* Cl at the Ir(111)/TaN(0001) coincidence interface with N-terminated WC-type TaN, one solute atom per 1.02 nm², matched at 16:13 surface cells, rotated by 13.9°, TaN strained by 2.7% and 2.7%: DFT (r2SCAN) (remark: not checked against measurements; an idealized interface, with no sites tried inside the TaN; the fracture surfaces are metastable; the host has moments that may be an artifact) free-surface segregation energy in iridium, solute on the Ir fracture surface, referenced to a bulk substitutional site (negative if bound) -6.61 eV
* vitreous Hf₂Si₂O₅N₂, reaction Hf-N + HCl → Hf-Cl + H-N of one molecule with one Hf-N bond, at one 2.12 Å bond picked for a low transition state, with the attacked Hf bonded to 3 O and 2 N, and the leaving N to 1 Si and 2 Hf at angles of 99° and 135° to the bond: PBE0-D3(BJ) on r²SCAN+rVV10 geometries (remark: a learned potential made the glass) calculated band gap at Γ of the host cell before the molecule is added 4.96 eV, calculated Eg(Γ) of the cell in the reactant complex 4.98 eV
* amorphous 3:2:1 indium-gallium-zinc oxide, In atom (bonded to 4 O; to 5 O without the defect; 2.78 Å from the defect) at interstitial H (charge -1; as a hydroxyl; nearest metals Ga at 2.4 Å, In at 2.5 Å, In at 2.8 Å, In at 3.0 Å and In at 3.6 Å): LAK on r²SCAN geometries (remark: such values missed their lab check, which had only other elements; a learned potential made the glass; it may ionize in a larger cell; metals trap two of the electrons, and in HSE06 such forms are almost never as stable as charge +1) ¹¹⁵In quadrupolar coupling constant C_Q -318 MHz
* amorphous Ga-Zn oxide (Ga:Zn = 1:1), O atom (bonded to 4 Zn; 3.25 Å from the defect) at interstitial H (charge -1; as a hydroxyl; nearest metals Zn at 2.3 Å, Zn at 2.4 Å, Ga at 2.6 Å, Zn at 2.9 Å and Ga at 2.9 Å): HSE06 on r²SCAN geometries (remark: such values missed their lab check; a learned potential made the glass; metals trap two of the electrons; includes a lasting rearrangement of the glass) C_Q(¹⁷O) -2.99 MHz